Crystal  Space group  System  Functional  Remark  Result
transition state of the gas-phase protolysis TiCpCl3 + HCOOH → Ti(HCOO)Cl3 + CpH  -  singlet PES  ωB97X-D3(BJ)  -  magnitude of the imaginary frequency 1453 cm-1; total Hirshfeld charge on the first reactant's atoms -0.04 e
glassy In$_{2}$O$_{3}$  -  O atom (bonded to 3 In at 2.06 to 2.17 Å), quenched sample no. 6, free of defects  r2SCAN with semicore states  such values missed their lab check; a learned potential made the glass  quadrupole coupling C_Q of ¹⁷O 4.69 MHz
Ge-Ge bond scission of the Ge model cluster GeH(OH)$_{2}$-GeH$_{3}$ by F⁻ in the presence of NH$_{4}$⁺ in water  -  3 extra explicit H2O, [preassociated etchant] = 1 M, associative alternative to the lowest-energy path found  ωB97M-V/C-PCM//B3LYP-D4  this method missed its lab check; ωB97M-V's barriers for Ge and SiGe are far above those from measured etch rates  Gibbs energy barrier at 25 °C (largest rise from the reactants or any minimum reached first) 114.4 kJ/mol
an O vacancy near the interface of orthorhombic Hf0.5Zr0.5O2(100) on amorphous Al2O3  -  4.2 Å into the amorphous Al2O3 from interface 1, at a site bonded to 3 Al, Fermi level at the VBM of orthorhombic Hf0.5Zr0.5O2, against O2 molecules  r²SCAN  one site in one model; not checked against measurements  formation energy (charge +1) 3.90 eV; formation energy (charge 0) 6.85 eV
Si vacancy near the interface between SiO$_{2}$ and relaxed Si$_{0.5}$Ge$_{0.5}$(001)  -  1.8 Å into the Si0.5Ge0.5 from interface 2, at a site bonded to 1 Ge + 1 O + 2 Si, Fermi level at the VBM of Si0.5Ge0.5, against Si  r²SCAN  one site in one model; not checked against measurements  formation energy (charge -2) 3.10 eV
a free-standing (111) film of 5 cation layers cut from cubic (Fm-3m) ZrO2  -  with 2 × (O replaced by NH) on each face per 45 Å² cell  r2SCAN+rVV10  not checked against measurements  energy of the crystal that it was cut from relative to the bulk monoclinic (P21/c) phase 138.1 meV per cation
one C atom on free-standing graphene with an N-substituted divacancy (4 rim atoms replaced)  -  -  r2SCAN+rVV10  barely checked against measurements  binding energy (at its deepest site, against the free atom, positive if bound) 5.34 eV; energy relative to an adatom on the pristine sheet (at its deepest site) -4.34 eV
OH-terminated α-cristobalite SiO$_{2}$(101) with 4.9 single Si-OH groups per nm²  -  band of the rock of CH3 bonded to C (mixed with the skeletal bend at N bonded to two C and Hf; Hf-N stretch of N bonded to two C and Hf; the 6th highest in wavenumber of 7 such; one mode per cell) at the reacting site after the step O-H* + Hf(NEt2)4 → O-Hf(NEt2)3* + HNEt2, cell area 1.6 nm²  PBEsol  such values missed their lab check in r2SCAN+rVV10; the product may have lower forms  harmonic wavenumber 548 cm-1
Si–N bond-breaking reaction in the etching of SiCN by aqueous OH⁻ with N(CH$_{3}$)$_{4}$⁺, modeled by the Si(CH$_{3}$)(NH$_{2}$)$_{2}$-NHSiH$_{3}$ cluster  -  3 additional explicit water molecules, 1 M preassociated etchant, associative pathway  r2SCAN-D4/SMD//B3LYP-D4  this method missed its lab check  Gibbs energy of the reactant complex relative to the separated reactants (25 °C) 21.4 kJ/mol; Gibbs energy of the first transition state relative to the separated reactants (Si-O forms, 25 °C) 69.8 kJ/mol; Gibbs energy of the intermediate relative to the separated reactants (adduct, 25 °C) 42.4 kJ/mol; Gibbs energy of the second transition state relative to the separated reactants (Si-N breaks and H transfer, 25 °C) 58.5 kJ/mol; Gibbs energy of the product complex relative to the separated reactants (25 °C) -23.5 kJ/mol
initial complex of TaH$_{3}$I$_{2}$ with BH$_{3}$ on the gas-phase ligand-exchange pathway to TaH$_{4}$I + BH$_{2}$I  -  multiplicity: singlet  r2SCAN-D4//ωB97X-D3(BJ)  not checked against measurements  enthalpy at 298 K relative to the separated reactants -220.2 kJ/mol
rhombohedral LaAlO3  R-3c  Pd on La's site  DD-RSH-CAM  less sure for a partly filled d or f shell; r2SCAN misplaces the host's 4f levels; the host's gap may be too wide  transition level above valence band (-2/-3) 4.83 eV; transition level below conduction band (-2/-3) 1.58 eV
fivefold site of GaF$_{3}$(01$\bar{1}$2)  -  reaction Ga* + 3 F* + H2O(g) → Ga vacancy + GaF2(OH)(g) + HF(g) at a top Ga atom (originally bonded to 5 F), 2.01 nm² surface cell  HSE06-D3(BJ)//r2SCAN+rVV10  r2SCAN+rVV10 missed its lab check on which materials etch  overall reaction energy per atom removed 4.38 eV